Calculated properties

cubic RhTaGe (space group F-43m); r2SCAN; computed Eg^dir 1.81 eV; bandgap calculated with spin–orbit coupling (SOC) 1.24 eV